1. amorphous indium zinc oxide with an atomic In:Zn ratio of 1:2, H atom (neighbours Zn at 1.63 Å (which has 3 O), Zn at 1.69 Å (3 O), Zn at 2.20 Å (3 O); nearest O at 2.74 and 2.77 Å) at an O vacancy holding one H (charge -1; as H on metal; the missing O was bonded to 4 Zn; nearest metals Zn at 1.8 Å, Zn at 1.8 Å, Zn at 2.0 Å, Zn at 2.1 Å and Zn at 2.9 Å): LAK on r2SCAN geometries (remark: such values missed their lab check, which had only other elements; a learned potential made the glass; it may ionize in a larger cell; metals trap two of the electrons, and in HSE06 such forms are almost never as stable as charge +1) ²H QCC (C_Q) 0.058 MHz, electric field gradient asymmetry parameter 0.70
2. ZnO (P63mc) with Pb on 2.78% of the Zn sites (1.2×10²¹ cm⁻³), periodic array of neutral dopants, at the undoped r2SCAN lattice, no spin-orbit coupling: HSE06 on r2SCAN geometries (remark: not checked against measurements) CB velocity ratio (doped/undoped, corrected for zone folding, at the E_F expected for 1 e⁻ per dopant) 0.92, spectral weight retained by the unfolded CB at the energy that one electron per dopant would fill it to 81 %, Pb character of the conduction band at the Fermi level corresponding to one electron per dopant 3.6 %, contribution of the replaced host atom to the conduction band before doping, at the Fermi level for one electron per dopant 1.3 %
3. HfSiO4 (I41/amd), Zn on Hf's site, charge -1, spin 1/2, about Cs symmetry, nucleus: O with 1 Si at 1.61 Å and 2 Hf at 2.12 to 2.25 Å, 2.67 Å from the atom with the most spin, mean of 2 alike: PBEsol on HSE06 geometries (remark: this charge is never the stable one) isotropic ¹⁷O hyperfine constant A_iso 0.00 MHz, axial component of the ¹⁷O hyperfine tensor, (A∥ − A_iso)/2 -5.45 MHz, ¹⁷O C_Q -2.06 MHz, integrated spin magnetization in the atom's Voronoi volume 0.033 electrons
4. monoclinic hafnia (P2₁/c), Si_Hf-Si_Hf complex, charge -1, spin 1/2, about C1 symmetry, nucleus: O with 1 Si at 1.68 Å and 2 Hf at 2.10 to 2.18 Å, 1.68 Å from the atom with the most spin: r2SCAN on HSE06 geometries (remark: this charge is never the stable one; in a test radical the isotropic part was over 25% off the all-electron value) isotropic ¹⁷O hyperfine constant A_iso -51.4 MHz, axial component of the ¹⁷O hyperfine tensor, (A∥ − A_iso)/2 -9.52 MHz